| compound | space group | system | functional | remark | result |
|---|---|---|---|---|---|
| monoclinic HfO2 | P21/c | Ba on Hf's site next to Nb on Hf's site | HSE06 | - | binding energy for Ba(Hf) (q = -2) + Nb(Hf) (q = +1) -> (Ba(Hf)–Nb(Hf)) (q = -1) (positive if bound) 0.75 eV; binding energy for Ba(Hf) (q = -2) + Nb(Hf) (q = 0) -> (Ba(Hf)–Nb(Hf)) (q = -2) (positive if bound) 0.24 eV; binding energy for Ba(Hf) (q = -2) + Nb(Hf) (q = -1) -> (Ba(Hf)–Nb(Hf)) (q = -3) (positive if bound) -0.30 eV |
| zinc-blende GaP | F-43m | S on P's site next to Te on P's site | HSE06 | - | binding energy for S(P) (q = +1) + Te(P) (q = +1) -> (S(P)–Te(P)) (q = +2) (positive if bound) -0.33 eV |
| 2H-AlN | - | oxygen replacing nitrogen complexed with oxygen replacing nitrogen (O(N)–O(N)) | HSE06 | - | binding energy for O(N) (q = +1) + O(N) (q = +1) -> (O(N)–O(N)) (q = +2) (positive if bound) -0.56 eV; binding energy for O(N) (q = -1) + O(N) (q = +1) -> (O(N)–O(N)) (q = 0) (positive if bound) 1.20 eV; binding energy for O(N) (q = -1) + O(N) (q = -1) -> (O(N)–O(N)) (q = -2) (positive if bound) 0.57 eV |
| wurtzite ZnO | P63mc | Cu on Zn's site next to a vacancy of Zn | PBE0 | - | binding energy for Cu(Zn) (q = 0) + V(Zn) (q = +1) -> (Cu(Zn)–V(Zn)) (q = +1) (positive if bound) 0.37 eV; binding energy for Cu(Zn) (q = 0) + V(Zn) (q = 0) -> (Cu(Zn)–V(Zn)) (q = 0) (positive if bound) 0.34 eV; binding energy for Cu(Zn) (q = 0) + V(Zn) (q = -1) -> (Cu(Zn)–V(Zn)) (q = -1) (positive if bound) 0.34 eV; binding energy for Cu(Zn) (q = 0) + V(Zn) (q = -2) -> (Cu(Zn)–V(Zn)) (q = -2) (positive if bound) 0.27 eV |
| HfZrO4 | Pc | Ga on Hf's site next to Y on Hf's site, an ordered alloy | PBE0 | some electrons of Ga_Hf–Y_Hf(-4) may be the host's own; the host may rearrange around Ga_Hf–Y_Hf(-4); some electrons of Ga_Hf(-3) may be the host's own; the host may rearrange around Ga_Hf(-3) | binding energy for Ga(Hf) (q = -3) + Y(Hf) (q = -1) -> (Ga(Hf)–Y(Hf)) (q = -4) (positive if bound) -0.40 eV |
| Si-I | - | interstitial cobalt atom complexed with a zinc substitutional (Co(i)–Zn(Si)) | r2SCAN | - | binding energy for Zn(Si) (q = 0) + Co(i) (q = +1) -> (Zn(Si)–Co(i)) (q = +1) (positive if bound) 0.84 eV; binding energy for Zn(Si) (q = -1) + Co(i) (q = +1) -> (Zn(Si)–Co(i)) (q = 0) (positive if bound) 1.08 eV; binding energy for Zn(Si) (q = -2) + Co(i) (q = +1) -> (Zn(Si)–Co(i)) (q = -1) (positive if bound) 1.30 eV |
| sapphire (Al2O3) | - | missing oxygen atom complexed with hafnium replacing aluminum (V(O)–Hf(Al)) | PBE0 | - | binding energy for Hf(Al) (q = -1) + V(O) (q = -2) -> (Hf(Al)–V(O)) (q = -3) (positive if bound) 3.47 eV |
| bixbyite In2O3 | - | tungsten replacing indium complexed with tin replacing indium (W(In)–Sn(In)) | PBE0 | - | binding energy for Sn(In) (q = +1) + W(In) (q = +3) -> (Sn(In)–W(In)) (q = +4) (positive if bound) -0.99 eV |
| quartz (SiO2) | P3221 | hafnium replacing silicon complexed with boron replacing silicon (Hf(Si)–B(Si)) | r2SCAN | - | binding energy for B(Si) (q = 0) + Hf(Si) (q = 0) -> (B(Si)–Hf(Si)) (q = 0) (positive if bound) 0.42 eV; binding energy for B(Si) (q = -1) + Hf(Si) (q = 0) -> (B(Si)–Hf(Si)) (q = -1) (positive if bound) 0.27 eV |
| α-quartz GeO2 | P3121 | missing oxygen atom complexed with aluminum replacing germanium (V(O)–Al(Ge)) | r2SCAN | a lower state of Al_Ge–v_O(+2) may be missing | binding energy for Al(Ge) (q = 0) + V(O) (q = +2) -> (Al(Ge)–V(O)) (q = +2) (positive if bound) 0.54 eV |
| β-Si3N4 | - | missing silicon atom complexed with phosphorus replacing silicon (V(Si)–P(Si)) | HSE06 | the host may rearrange around P_Si–v_Si(0); P_Si–v_Si can rearrange into a lower defect; v_Si can rearrange into a lower defect | binding energy for neutral pair from neutral constituents (positive if bound) 5.08 eV |
| monoclinic ZrO2 | P21/c | F on O's site next to N on O's site | PBE0 | F_O–N_O(+6) may not be converged | binding energy for F(O) (q = +1) + N(O) (q = +5) -> (F(O)–N(O)) (q = +6) (positive if bound) -0.58 eV |